{"formula": "VS (vanadium(II) sulfide)", "sg": "P-6m2, hexagonal", "xc": "r2SCAN", "absolute value of the nuclear quadrupole coupling constant of sulfur [MHz]": 0.550, "frequency of the uppermost S NQR line [MHz]": 0.303}
{"formula": "AlInLa", "sg": "Pnma, orthorhombic", "xc": "r2SCAN", "absolute value of the nuclear quadrupole coupling constant of indium [MHz]": 133, "frequency of the uppermost In NQR line [MHz]": 22.1, "EFG Vzz (Al) [×10²¹ V/m²]": 1.43, "aluminum electric field gradient (EFG) asymmetry parameter": 0.25, "absolute value of the nuclear quadrupole coupling constant of aluminum [MHz]": 5.07, "frequency of the uppermost Al NQR line [MHz]": 1.50}
{"formula": "Ca2Cl7Cs2K", "sg": "I4/mmm, tetragonal", "xc": "r2SCAN+rVV10", "absolute value of the nuclear quadrupole coupling constant of potassium [MHz]": 0.264, "frequency of the uppermost K NQR line [MHz]": 0.132, "EFG Vzz (Ca) [×10²¹ V/m²]": -0.41, "calcium electric field gradient (EFG) asymmetry parameter": 0.00, "absolute value of the nuclear quadrupole coupling constant of calcium [MHz]": 0.400, "frequency of the uppermost Ca NQR line [MHz]": 0.086}
{"formula": "NiO2 (nickel(IV) oxide)", "sg": "R-3m, rhombohedral", "xc": "r2SCAN+U+rVV10", "absolute value of the nuclear quadrupole coupling constant of oxygen [MHz]": 2.47, "frequency of the uppermost O NQR line [MHz]": 0.740}
{"formula": "Br5CsLiPu", "sg": "C2/c, monoclinic", "xc": "r2SCAN+U", "absolute value of the nuclear quadrupole coupling constant of lithium [MHz]": 0.025, "frequency of the uppermost Li NQR line [MHz]": 0.013}
{"formula": "Mg6PdZn", "sg": "I4/mmm, tetragonal", "xc": "r2SCAN", "absolute value of the nuclear quadrupole coupling constant of zinc [MHz]": 3.52, "frequency of the uppermost Zn NQR line [MHz]": 1.06}
{"formula": "AtLiO6Sr2", "sg": "C2/m, monoclinic", "xc": "r2SCAN", "absolute value of the nuclear quadrupole coupling constant of strontium [MHz]": 26.7, "frequency of the uppermost Sr NQR line [MHz]": 4.35, "EFG Vzz (At) [×10²¹ V/m²]": 1.00, "astatine electric field gradient (EFG) asymmetry parameter": 0.48}
{"formula": "AuGa2Zn", "sg": "P2_1/m, monoclinic", "xc": "r2SCAN", "absolute value of the nuclear quadrupole coupling constant of gallium [MHz]": 10.1, "frequency of the uppermost Ga NQR line [MHz]": 5.36}
{"formula": "La3Pd3Te4", "sg": "I-43d, cubic", "xc": "r2SCAN+rVV10", "absolute value of the nuclear quadrupole coupling constant of palladium [MHz]": 44.8, "frequency of the uppermost Pd NQR line [MHz]": 13.5, "EFG Vzz (Te) [×10²¹ V/m²]": -17.6, "tellurium electric field gradient (EFG) asymmetry parameter": 0.00}
{"formula": "MgGaAlS4", "sg": "I-4", "xc": "r2SCAN", "absolute value of the nuclear quadrupole coupling constant of gallium [MHz]": 0.197, "frequency of the uppermost Ga NQR line [MHz]": 0.098, "EFG Vzz (Al) [×10²¹ V/m²]": 0.166, "aluminum electric field gradient (EFG) asymmetry parameter": 0.00, "absolute value of the nuclear quadrupole coupling constant of aluminum [MHz]": 0.587, "frequency of the uppermost Al NQR line [MHz]": 0.176}
{"formula": "AlGa4La", "sg": "Cmcm, orthorhombic", "xc": "r2SCAN", "absolute value of the nuclear quadrupole coupling constant of aluminum [MHz]": 2.77, "frequency of the uppermost Al NQR line [MHz]": 0.806}
{"formula": "KCaP3O9", "sg": "Pnma", "xc": "r2SCAN", "absolute value of the nuclear quadrupole coupling constant of calcium [MHz]": 1.07, "frequency of the uppermost Ca NQR line [MHz]": 0.216}